r2SCAN gives V3CN2 [R32] (remark: doubtful: it includes the strain energy of another functional's geometry) a formation energy per atom of -0.97 eV per atom.